{"formula": "(413) twin boundary in β-tin", "xc": "RPBE", "remark": "the same calculation in r2SCAN missed its lab check; a lower structure may exist; may depend on the cell's size; sensitive to the k-points", "grain boundary energy [J/m²]": 0.141}
{"formula": "Σ9 (552)/(-1-12)[1-10] asymmetric tilt grain boundary in CsCl-type RuAl", "xc": "RPBE", "remark": "not checked against measurements", "grain boundary energy [J/m²]": 1.567}
{"formula": "Σ5 (430)/(100)[001] asymmetric tilt boundary in an fcc Ir bicrystal", "xc": "DFT-PBEsol", "remark": "the same calculation in r2SCAN missed its lab check", "grain boundary energy [J/m²]": 1.987}
{"formula": "(-212) twin boundary in the monoclinic phase of HfO2", "xc": "DFT-PBEsol", "remark": "not checked against measurements; may depend on the cell's size", "grain boundary energy [J/m²]": 1.333}
{"formula": "Σ49 (853)[-111] symmetric tilt grain boundary in fcc Rh", "xc": "DFT-PBEsol", "remark": "the same calculation in r2SCAN missed its lab check", "grain boundary energy [J/m²]": 1.601}
{"formula": "symmetrical tilt grain boundary (11-21)[1-100] in hcp hafnium", "xc": "DFT-PBEsol", "remark": "the same calculation in r2SCAN missed its lab check", "grain boundary energy [J/m²]": 0.362}
{"formula": "the Σ61 (954)[-111] symmetric tilt grain boundary in bcc Mo", "xc": "RPBE", "remark": "the same calculation in r2SCAN missed its lab check", "grain boundary energy [J/m²]": 1.347}
{"formula": "asymmetric 48.2° grain boundary (5 -7 1)/(-1 -1 1) (Σ15) in L12 Al3Sc", "xc": "DFT-r2SCAN", "remark": "not checked against measurements", "grain boundary energy [J/m²]": 1.09}
{"formula": "Σ19 (331)[1-10] STGB in fcc Au", "xc": "DFT-PBEsol", "remark": "the same calculation in r2SCAN missed its lab check", "grain boundary energy [J/m²]": 0.448}
{"formula": "(30-32) twin boundary in WC-type TaN", "xc": "DFT-PBEsol", "remark": "not checked against measurements; a lower structure may exist", "grain boundary energy [J/m²]": 2.527}
{"formula": "Σ33(441)[1-10] symmetric tilt GB in bcc W", "xc": "DFT-r2SCAN", "remark": "this method missed its lab check", "grain boundary energy [J/m²]": 2.606, "excess volume per area [Å]": 0.30}
{"formula": "Σ3 (112)[1-10] symmetric tilt grain boundary in rock-salt HfN", "xc": "DFT-r2SCAN", "remark": "not checked against measurements", "grain boundary energy [J/m²]": 1.732, "excess volume per area [Å]": 0.78}
{"formula": "Σ11 (995)/(-3 -3 13)[1-10] asymmetric tilt grain boundary in diamond-cubic Si", "xc": "DFT-PBEsol", "remark": "not checked against measurements", "grain boundary energy [J/m²]": 0.643}
{"formula": "the (307)[010] symmetric tilt grain boundary in C11b WSi2", "xc": "DFT-r2SCAN", "remark": "not checked against measurements", "grain boundary energy [J/m²]": 1.777, "excess volume per area [Å]": 0.17}
{"formula": "Σ25(534)[11-2] symmetric tilt GB in fcc Al", "xc": "DFT-PBEsol", "remark": "the same calculation in r2SCAN missed its lab check", "grain boundary energy [J/m²]": 0.525}
{"formula": "Σ9 (11 11 -1)/(-1-11) asymmetric tilt CSL boundary about the [1-10] axis in fcc Cu", "xc": "RPBE", "remark": "the same calculation in r2SCAN missed its lab check", "grain boundary energy [J/m²]": 0.709}
{"formula": "(22-41)[1-100] symmetric tilt grain boundary in AlB2-type TiB2", "xc": "RPBE", "remark": "not checked against measurements", "grain boundary energy [J/m²]": 2.572}
{"formula": "the Σ13 (431)[-111] symmetric tilt grain boundary in bcc Nb", "xc": "DFT-PBEsol", "remark": "the same calculation in r2SCAN missed its lab check; may depend on the cell's size", "grain boundary energy [J/m²]": 1.123}
{"formula": "Σ5 (210)[001] symmetric tilt grain boundary in bcc Fe", "xc": "DFT-r2SCAN", "remark": "this method missed its lab check; r2SCAN probably overstates its magnetism", "grain boundary energy [J/m²]": 1.425, "excess volume per area [Å]": 0.33}
{"formula": "asymmetric 45.0° grain boundary (4 -4 1)/(-1 -14 10) (Σ99) in CsCl-type NiAl", "xc": "DFT-PBEsol", "remark": "not checked against measurements", "grain boundary energy [J/m²]": 1.29}
{"formula": "Σ5 (310)[001] symmetric tilt grain boundary in rock-salt TiN", "xc": "DFT-PBEsol", "remark": "not checked against measurements", "grain boundary energy [J/m²]": 2.095}
{"formula": "the Σ11 (113)[1-10] symmetric tilt grain boundary in rock-salt ZrN", "xc": "RPBE", "remark": "not checked against measurements", "grain boundary energy [J/m²]": 1.932}
{"formula": "C11b MoSi2 (101)[010] symmetric tilt grain boundary", "xc": "DFT-r2SCAN", "remark": "not checked against measurements", "grain boundary energy [J/m²]": 0.573, "excess volume per area [Å]": 0.08}
{"formula": "the (-102) twin boundary in monoclinic ZrO2", "xc": "DFT-HSE06", "remark": "not checked against measurements", "grain boundary energy [J/m²]": 0.934}
{"formula": "the (20-23) twin boundary in WC-type MoP", "xc": "RPBE", "remark": "not checked against measurements", "grain boundary energy [J/m²]": 1.080}
{"formula": "the (112)[1-10] symmetric tilt grain boundary in θ-CuAl2", "xc": "DFT-PBEsol", "remark": "not checked against measurements; a lower structure may exist; sensitive to the k-points", "grain boundary energy [J/m²]": 0.294}
{"formula": "the Σ3 (55-7)/(-1-13)[1-10] asymmetric tilt grain boundary in fcc Ag", "xc": "DFT-PBEsol", "remark": "the same calculation in r2SCAN missed its lab check; may depend on the cell's size", "grain boundary energy [J/m²]": 0.449}
{"formula": "the (301)[010] symmetric tilt grain boundary in rutile SnO2", "xc": "DFT-PBEsol", "remark": "not checked against measurements", "grain boundary energy [J/m²]": 0.314}
{"formula": "Σ7 (21-30)[0001] symmetric tilt grain boundary in hcp Ru", "xc": "RPBE", "remark": "the same calculation in r2SCAN missed its lab check", "grain boundary energy [J/m²]": 1.676}
{"formula": "Σ75 (7-51)[11-2] symmetric tilt grain boundary in CsCl-type RhAl", "xc": "DFT-PBEsol", "remark": "not checked against measurements", "grain boundary energy [J/m²]": 1.609}
{"formula": "symmetrical tilt grain boundary (30-34)[1-210] in hcp zirconium", "xc": "DFT-PBEsol", "remark": "the same calculation in r2SCAN missed its lab check; may depend on the cell's size", "grain boundary energy [J/m²]": 0.501}
{"formula": "asymmetric 43.2° grain boundary (5 -8 4)/(-10 -2 1) (Σ35) in CsCl-type IrAl", "xc": "RPBE", "remark": "not checked against measurements", "grain boundary energy [J/m²]": 1.37}